Simulation summary

[DFT (r2SCAN)] Al₂InN₃ (I4̄m2, no. 119), at 10 GPa: lowest zone-center optical phonon frequency (negative if imaginary) = 159.5 cm-1, κl,avg (300 K) = 116.9 W m⁻¹ K⁻¹, basal-plane (⊥ c) lattice thermal conductivity at room temperature = 145.6 W m⁻¹ K⁻¹, isotopically pure lattice thermal conductivity κ_pure at room temperature, averaged over x, y and z = 117.9 W m⁻¹ K⁻¹
[HSEsol] Al5AsSb4 (R3m), at 3 GPa: lowest zone-center optical phonon frequency (negative if imaginary) = 39.02 cm-1
[PET-MAD-S 1.6 (machine-learned potential)] Ta₄TiW (P4/mmm, no. 123): lowest zone-center optical phonon frequency (negative if imaginary) = 66.08 cm-1
[GFN1-xTB (tight binding)] SnGe5Si2 (Pmm2): lowest zone-center optical phonon frequency (negative if imaginary) = 45.91 cm-1
[MACE-MPA-0 (machine-learned potential)] Al₃Mn₄Si (P4/mmm, no. 123), +0.75% biaxial strain in the (001) plane (remark: doubtful: it relaxed to a cell whose proportions differ from the given one's by over 8%): lowest zone-center optical phonon frequency (negative if imaginary) = 98.05 cm-1
[DFT (PBEsol)] LaLu2Cu (P4mm): lowest zone-center optical phonon frequency (negative if imaginary) = 64.86 cm-1
[DFT (r2SCAN)] Ge₄S₄SeSn₂Te (Cm, no. 8) (remark: doubtful: it relaxed to a cell whose proportions differ from the given one's by over 8%): lowest zone-center optical phonon frequency (negative if imaginary) = 44.73 cm-1
[DFT (PBEsol)] Mg₂Se₃Te₂Zn₃ (R3m, no. 160): lowest zone-center optical phonon frequency (negative if imaginary) = 24.55 cm-1
[PET-OMat-S (machine-learned potential)] CGeSi₈ (R3m, no. 160), +0.5% biaxial strain in the (10-10) plane: lowest zone-center optical phonon frequency (negative if imaginary) = 69.49 cm-1
[HSE12s] BaPdF₆ (barium hexafluoropalladate(IV)) (Fm3̄m, no. 225): lowest zone-center optical phonon frequency (negative if imaginary) = -29.60 cm-1
[DFT (PBEsol)] Au₃Bi₂In (I4/mmm, no. 139): lowest zone-center optical phonon frequency (negative if imaginary) = 15.54 cm-1
[rVV10] HfS₆TiZr (P312, no. 149), on the lattice of HfZrTiSe6: lowest zone-center optical phonon frequency (negative if imaginary) = -40.84 cm-1
[DFT (r2SCAN)] AlCdGaSe₃Te (P1, no. 1), +3% biaxial strain in the (100) plane: lowest zone-center optical phonon frequency (negative if imaginary) = 57.80 cm-1, mean high-frequency relative permittivity = 6.368, directionally averaged long-wavelength refractive index = 2.523
[hybrid DFT (HSE06)] FeSi (iron monosilicide) (Pm3̄m, no. 221), +2% biaxial strain in the (110) plane, other dimensions held: lowest zone-center optical phonon frequency (negative if imaginary) = 266.5 cm-1
[GFN1-xTB (tight binding)] Al₃As₅Ga₂ (R3m, no. 160): lowest zone-center optical phonon frequency (negative if imaginary) = 37.23 cm-1
[DFT (r2SCAN)] Au₂HgScSi₂ (P6̄m2, no. 187), +3% biaxial strain in the (0001) plane: lowest zone-center optical phonon frequency (negative if imaginary) = 46.97 cm-1